First-principles data

crystal; space group; case; theory; remark; result
As1 Pb1; P-3m1, No. 164; -; vdW-DF-cx; -; "density of states within about 0.2 eV of the Fermi level 0.307 states/eV per atom; mean Fermi velocity 6.614 10⁵ m/s"
tantalum ditelluride (TaTe2); R-3m, No. 166; -; HSE12; -; density of states within about 0.2 eV of the Fermi level 0.482 states/eV per atom
Sc4RuCo; P4/mmm; +1.5% biaxial strain in the (001) plane, other dimensions held; r²SCAN; -; "density of states within about 0.2 eV of the Fermi level 0.388 states/eV per atom; spin polarisation near the Fermi level 59.40 %; largest spin moment on one atom 1.369 μB"
Fe2Rh3Pt2; C2/m; on the lattice of Ir2Rh3Pt2; HSE06; -; "density of states within about 0.2 eV of the Fermi level 0.421 states/eV per atom; spin polarisation near the Fermi level -14.90 %; largest spin moment on one atom 3.675 μB"
Co7 Fe1; Fm-3m, No. 225; biaxially strained by +2% in the (001) plane; MS-B86bl; -; "density of states within about 0.2 eV of the Fermi level 0.558 states/eV per atom; spin polarisation near the Fermi level -53.96 %; largest spin moment on one atom 2.842 μB; energy relative to the unstrained cell 5.450 meV/atom; mean in-plane stress, positive in tension 3.957 GPa"
La2 Lu1 Sn2; Immm, No. 71; -; r²SCAN; -; "density of states within about 0.2 eV of the Fermi level 0.814 states/eV per atom; shear modulus (Hill average) 36.48 GPa; Young's modulus (Hill average) 90.28 GPa; Poisson's ratio (Hill average) 0.237; longitudinal speed of sound in a polycrystal 3.831 km/s; transverse speed of sound in a polycrystal 2.248 km/s"
Pd2NiSn4; R-3m; -; MS1; -; density of states within about 0.2 eV of the Fermi level 0.353 states/eV per atom
AgTl5; P4/mmm; -; OFR2; -; density of states within about 0.2 eV of the Fermi level 0.499 states/eV per atom
Cu1 Ti1 V1; Cmmm, No. 65; keeping the HfTiCu lattice; r²SCAN; doubtful; "density of states within about 0.2 eV of the Fermi level 0.556 states/eV per atom; spin polarisation near the Fermi level 17.94 %; shear modulus (Hill average) 26.21 GPa; Young's modulus (Hill average) 66.92 GPa; largest spin moment on one atom 2.058 μB; Poisson's ratio (Hill average) 0.277"
LaZrAgN; Cmcm; +1% biaxial strain in the (100) plane; PBEsol; -; "density of states within about 0.2 eV of the Fermi level 0.642 states/eV per atom; energy relative to the unstrained cell 2.211 meV/atom; mean in-plane stress, positive in tension 2.042 GPa"
Ag1 In1 Pb5; P4/mmm, No. 123; -; LDA; -; density of states within about 0.2 eV of the Fermi level 0.516 states/eV per atom
Cu5 La1; F-43m, No. 216; -; PBEsol; -; "density of states within about 0.2 eV of the Fermi level 0.491 states/eV per atom; shear modulus (Hill average) 32.34 GPa; Young's modulus (Hill average) 88.64 GPa; elastic constant C11 159.2 GPa; elastic constant C12 91.61 GPa; elastic constant C44 31.39 GPa"
Au1 Co7; Fm-3m, No. 225; -; WC; -; "density of states within about 0.2 eV of the Fermi level 1.253 states/eV per atom; spin polarisation near the Fermi level -78.51 %; largest spin moment on one atom 1.746 μB"
N5 Sc4 Zr1; I4/m, No. 87; biaxially strained by -0.5% in the (100) plane; r2SCAN+SOC; -; density of states within about 0.2 eV of the Fermi level 0.141 states/eV per atom
Mg7 Tl1; P-6m2, No. 187; -; LAK; -; density of states within about 0.2 eV of the Fermi level 0.364 states/eV per atom
Rh7Tl; Fm-3m; -; PBEsol; -; "density of states within about 0.2 eV of the Fermi level 1.106 states/eV per atom; shear modulus (Hill average) 128.1 GPa; Young's modulus (Hill average) 329.1 GPa; elastic constant C11 371.3 GPa; elastic constant C12 197.2 GPa; elastic constant C44 165.9 GPa"
La4 Pt1 Se3; Cmmm, No. 65; +1% [010] uniaxial strain; PBEsol; -; "density of states within about 0.2 eV of the Fermi level 0.639 states/eV per atom; energy relative to the unstrained cell 0.935 meV/atom; uniaxial stress, positive in tension 1.163 GPa"
Co3 Pd1 V2; C2, No. 5; keeping the V2Co3Ni lattice; PBEsol; -; "density of states within about 0.2 eV of the Fermi level 1.243 states/eV per atom; spin polarisation near the Fermi level -26.60 %; largest spin moment on one atom 0.625 μB"
LaRu2GeSi; I4mm; -; HSE06; -; density of states within about 0.2 eV of the Fermi level 0.310 states/eV per atom
Cs2 F6 P1; Fm-3m, No. 225; -; mBEEF; doubtful: the average over energy may be far from the value at the Fermi level itself, and can even change the other way; density of states within about 0.2 eV of the Fermi level 0.469 states/eV per atom
Ge1 Hf2 Si2 Ta1; Cmmm, No. 65; -; r2SCAN+SOC; -; density of states within about 0.2 eV of the Fermi level 0.455 states/eV per atom
Al4 Co1 Ti2; Cm, No. 8; -; r2SCAN+rVV10; -; density of states within about 0.2 eV of the Fermi level 0.661 states/eV per atom
Al3 Ru2; I4/mmm, No. 139; +0.75% [100] uniaxial strain; r²SCAN; doubtful: the average over energy may be far from the value at the Fermi level itself, and can even change the other way; density of states within about 0.2 eV of the Fermi level 0.229 states/eV per atom
IrCu4Ag4; I4/mmm; -; HISS; -; density of states within about 0.2 eV of the Fermi level 0.241 states/eV per atom